Simulation summary

Within r²SCAN+rVV10, the reaction O-H* + Ru(acac)2(CO)2 → O-Ru(acac)(CO)2* + Hacac (Ru(acac)2(CO)2 = bis(acetylacetonato)dicarbonylruthenium) at a full inhibitor layer of bis(dimethylamino)dimethylsilane (bound by SiMe2(NMe2)2 + H* → SiC4H12N* + C2H7N; 2.1 per nm²), less one molecule per cell, on a-SiO$_{2}$ (4.1 OH/nm²) (1.45 nm² cell) (remark: not checked against measurements; one patch of a glass that a learned potential made; the reference layer relaxed to a lower form; the slab has a lower form) is found to have a ΔE$_{TS}$ (vs. separated reactants) of 0.74 eV, an activation barrier from the adsorbed state of 1.82 eV, a transition-state energy difference between the inhibited and uninhibited surfaces (inhibited − uninhibited, each at its best site) of 0.95 eV, an adsorbed-product state energy with respect to the isolated reactants of -0.02 eV and a reaction energy from the separated reactants to the separated products of 0.93 eV.
The reaction SiH3CH3(g) → SiH2CH3* + H* (dissociative adsorption) at the two atoms of one dimer (bare Si and bare Si) on clean Si$_{0.25}$Ge$_{0.75}$(001)-(2×1) strained to Si (−3.0%) (2.36 nm² cell) was studied in r²SCAN+rVV10 (remark: one random arrangement of the alloy), where its TS distance between the two Si atoms that become bonded equals 2.76 angstrom, its TS distance between the H and Si atoms that become bonded equals 1.59 angstrom, its transition-state interatomic distance of the Si–H bond broken in the reaction equals 1.76 angstrom and its lower bound on the size of the imaginary frequency along the reaction coordinate at the TS equals 158 cm^-1.
A Ga dopant on a Sc site (Ga$_{\mathrm{Sc}}$) in L12 scandium trialuminide (space group Pm$\bar{3}$m) was studied in RPBE (remark: not checked against measurements), where its Ω$_{rel}$ equals 2.5 Å3, its formation energy sensitivity to equibiaxial tensile strain in the (001) plane, ∂E$_{form}$/∂ε equals -20 meV/% and its slope of defect formation energy vs. axial tensile strain, uniaxial stress in the [100] direction equals -8 meV/%.
Al5Mo (space group R-3c) (r2SCAN structure) was studied in r²SCAN with spin–orbit coupling, where its ballistic-limit conductance per cross-sectional area, current crossing the (0001) plane equals 0.378 ×10¹⁵ S/m², its ballistic-limit conductance per cross-sectional area, current crossing the (10$\bar{1}$0) plane equals 0.346 ×10¹⁵ S/m², its ballistic-limit conductance per cross-sectional area, current crossing the (11$\bar{2}$0) plane equals 0.342 ×10¹⁵ S/m² and its ballistic-limit conductance per cross-sectional area, current crossing the (10$\bar{1}$1) plane equals 0.348 ×10¹⁵ S/m².
the vapor-phase oxidative addition (OA) step RhCl(CO) + SiH$_{2}$Cl$_{2}$ → Rh(SiH$_{2}$Cl)Cl$_{2}$(CO) was studied in ωB97X-D3(BJ), where its molar entropy of the transition structure for elementary step 2 of 2 on the singlet PES relative to the separated reactants (298 K, 1 bar) equals -174.7 J/(mol K) and its ΔE$_{ZPE}$ (separated reactants → transition state of singlet step 2 of 2) equals 3.5 kJ mol⁻¹.
Within RPBE on rescaled r²SCAN geometries, an isolated 0.37 nm thick (111) slab of titanium nitride (space group Fm$\bar{3}$m) (3 atomic layers, both faces Ti-terminated) is found to have a maximum atomic magnetic moment of 0.45 μ_B, a minimum local magnetic moment (negative if antiparallel to the largest) of -0.45 μ_B and a signed sum of atomic magnetic moments in the 3-atom cell of 0.00 μ_B.
Within HSE06 hybrid DFT, the Se–vacancy pair (V$_{\mathrm{Si}}$–Se$_{\mathrm{Si}}$) in diamond cubic silicon (space group Fd$\bar{3}$m) (charge +1, spin 1/2, about Cs symmetry, nucleus: Si with 4 Si at 2.34 to 2.38 Å, 5.92 Å from the atom with the most spin, mean of 2 alike) (remark: the isotropic part lacks core polarization) is found to have a ²⁹Si A-tensor principal component of least magnitude of -14.6 MHz, a middle principal silicon-29 HFC value by magnitude of -14.8 MHz and a ²⁹Si A-tensor eigenvalue of greatest magnitude of -24.6 MHz.
the first transition state in the aqueous cleavage of the Si-O bond of Si(OSiH3)3-OH (a cluster model of SiO2) by HF2⁻ with NH4⁺ (3 further explicit waters, etchant at 1 mol/L, its parts already together, associative path; at this point: Si-F forms) was studied in ωB97M-V/SMD//B3LYP-D4, where its Wiberg bond index of the Si–O bond to the leaving group equals 0.73, its intrinsic atomic orbital (IAO) charge on the Si center equals 1.90 e, its IAO charge q(O) of the leaving atom equals -0.87 e and its Wiberg bond order of the Si–F bond being formed equals 0.19.
Within scalar-relativistic Hartree-Fock, a free pair of neutral cadmium and osmium atoms (lowest electronic state found, head-on collision, by centre-of-mass energy) (remark: not checked against measurements; lacks spin-orbit coupling, which matters here) is found to have a r$_{min}$(E = 1 eV) of 2.440 angstrom, a r$_{min}$(E = 3 eV) of 2.145 angstrom, a r$_{min}$(E = 10 eV) of 1.847 angstrom, a r$_{min}$(E = 30 eV) of 1.561 angstrom and a r$_{min}$(E = 100 eV) of 1.241 angstrom.
Within r²SCAN+rVV10, polar orthorhombic (Pca21) Hf0.5Zr0.5O2 with Y on 6.25% of the cation sites and compensating vacancies on 1.56% of the O sites ((001) film at -3% biaxial strain, one quasi-random Hf15Zr15Y2O63 cell, uniform polarization reversal with the polar and spacer layers swapping roles) is found to have an average anion displacement during polarization switching, measured against the cations of 0.576 angstrom and a path-averaged Z* per anion of -2.07 e.
the reaction SiBr4* → SiBr3* + Br* on Si-terminated TaSi2(10-12) was studied in harmonic transition-state theory on RPBE//rev-vdW-DF2 (remark: the reactant is unbound in this method, so this means little), where its log10 of the forward rate constant in s⁻¹ at 200 °C equals 6.6, its log10 of the forward rate constant in s⁻¹ at 300 °C equals 7.7 and its log10 of the forward rate constant in s⁻¹ at 400 °C equals 8.4.
the SiF$_{3}$-NH$_{2}$ + H$_{3}$O⁺ acid hydrolysis reaction in water (Si–N cleavage, silicon nitride cluster model) (3 further explicit waters, etchant at 1 mol/L, associative path) was studied in ωB97M-V/SMD//B3LYP-D4 (remark: this method missed its lab check; in ωB97M-V/SMD it lies below a neighboring minimum, so is no barrier from that side; probably too high, as the hydronium must stay beside the bond), where its Gibbs free energy of the second transition state (H transfer) relative to the separated reactants at 25 °C equals 33.4 kJ mol⁻¹.
Al(CH$_{3}$)BrCl adsorbed on the Al-terminated Al$_{3}$Ta(110) surface was studied in detailed balance with unit sticking on RPBE//rev-vdW-DF2 (remark: the same calculation in rev-vdW-DF2 missed its lab check on binding energies), where its log10 of the thermal desorption rate constant k$_{des}$ in s⁻¹ at 200 °C equals 5.7, its log10 of the thermal desorption rate constant k$_{des}$ in s⁻¹ at 300 °C equals 7.7 and its log10 of the thermal desorption rate constant k$_{des}$ in s⁻¹ at 400 °C equals 9.1.
Si at the Σ5 (310)[001] symmetric tilt grain boundary in bcc W (one solute atom per 0.79 nm²) was studied in DFT (PBEsol) (remark: the same calculation in r2SCAN missed its lab check), where its energy change on moving the solute from a substitutional site in bulk W to the most stable segregation site equals -0.95 eV.
Within ωB97M-V//ωB97X-D3(BJ), gaseous RhOCl2 (name: dichlorooxorhodium) is found to have a Cl 3p contribution to the orbital from which the electron is removed in vertical ionisation of 57 %, a Rh 4d contribution to the orbital from which the electron is removed in vertical ionisation of 43 % and a r$_{rms}$ of the orbital vacated on vertical ionisation of 1.8 angstrom.
4H-SiC (P63mc) doped with 7.6×10²⁰ cm⁻³ Sb (1.56% of the Si sublattice) (periodic array of neutral dopants, site beside 4 C (hexagonal), at the undoped r2SCAN lattice, site symmetry 3m) was studied in r2SCAN meta-GGA (remark: not checked against measurements; another form is close in energy, and other methods may prefer it), where its difference in Fermi level depth in the conduction band (with SOC minus without, undoped host, rigid bands, equal electron count) equals 0.000 eV.
HfO$_{2}$:Gd,Si (P21/c monoclinic), Gd on 12.5% and Si on 6.25% of cation sites, compensating vacancies on 3.12% of O sites (stress-free, one quasi-random Hf26Gd4Si2O62 cell) was studied in r²SCAN+rVV10, where its ⟨ε^S⟩, static relative permittivity equals 16.6, its lowest eigenvalue of the clamped static dielectric tensor equals 14.2, its intermediate principal static κ at fixed strain equals 17.1 and its maximum principal static dielectric constant, strain-clamped equals 18.5.
a free-standing HfO$_{2}$ slab (parent phase: monoclinic P21/c, orientation: ($\bar{1}$11), cation layers: 6) (bare, doped with 2 Gd for Hf and 1 O vacancy per 44 Å² cell, dopants in the outermost cation layer) was studied in r²SCAN+rVV10 (remark: not checked against measurements), where its ΔE$_{sol}$ (host + bixbyite Gd$_{2}$O$_{3}$ → doped host + monoclinic HfO$_{2}$) equals -0.468 eV per Gd and its E$_{vac}$ offset change vs. undoped film (dopant-side face − far face) equals -1.18 eV.
Within r²SCAN+rVV10//rev-vdW-DF2, the decomposition of surface-bound SiH$_{3}$Cl to surface-bound SiH$_{3}$ and chlorine adatom on Mo(111) (remark: not checked against measurements) is found to have a reaction energy for separately adsorbed reactants and products of -2.35 eV.
An H atom (neighbours Zn at 1.84 Å (which has 4 O), In at 2.00 Å (5 O), In at 2.07 Å (4 O); nearest O at 2.53 and 2.76 Å; H at 2.19 Å) at an O vacancy holding two H (charge 0; as two H on metals; the missing O was bonded to 2 In, 1 Ga and 1 Zn; nearest metals Zn at 2.0 Å, Ga at 2.4 Å, In at 2.5 Å, In at 2.5 Å and Ga at 3.3 Å) in amorphous InGaZnO4 of low density (4.75 g/cm³) was studied in LAK on r²SCAN geometries (remark: such values missed their lab check, which had only other elements; a learned potential made the glass; the sign means little, as η is near 1), where its ²H C_Q equals -0.035 MHz and its electric-field-gradient (EFG) asymmetry η equals 0.93.
the reaction Si(CH3)2(N(C(CH3)(NCH(CH3)2))(CH(CH3)2))* → iPr-amd* + Si(CH3)2* on Cu(111) (iPr-amd: N,N'-diisopropylacetamidinate) was studied in RPBE//rev-vdW-DF2 (remark: not checked against measurements), where its reaction energy for separately adsorbed reactants and products equals 0.14 eV.
An O atom (bonded to 3 In and 1 Ga; 3.45 Å from the defect) at an O vacancy holding one H (charge -1; as H on metal; the missing O was bonded to 3 In; nearest metals In at 1.7 Å, In at 1.9 Å, In at 2.4 Å, Ga at 3.4 Å and In at 3.4 Å) in In-Ga-O in the amorphous phase (In:Ga at. ratio 1:1) was studied in r2SCAN meta-GGA (remark: not checked against measurements; a learned potential made the glass; metals trap two of the electrons, and in HSE06 such forms are almost never as stable as charge +1; without the cell's charged background, about 0.2 eV higher per unit of positive charge; with the core hole its sign may differ), where its O 1s BE shift (initial state only) vs. mean O BE of the defect-free film equals 0.23 eV and its initial-state oxygen 1s core-electron binding energy minus that of the same atom without the defect equals -0.10 eV.
Within LAK + a wind-force scattering model, the jump of one host Si atom into a neighboring Si vacancy in RhSi (space group P213) (2.9 Å jump with fractional vector 0.18, 0.32, 0.5) (remark: the same calculation in r2SCAN missed its lab check; the scattering model may not suit this case; may be far off, as the crystal has few carriers; its sign is often wrong in transition metals) is found to have a wind effective valence times resistivity, K, with the current parallel to the atomic jump (negative sign for a wind force along the electron flow) of 76 μΩ cm.
Within ωB97M-V//ωB97X-D3(BJ), the gas-phase dissociative ionization e⁻ + S(OMe)2 → S(OMe)⁺ + OCH3 + 2 e⁻ (remark: not checked against measurements) is found to have a thermochemical threshold E$_{th}$(0 K) of 11.61 eV.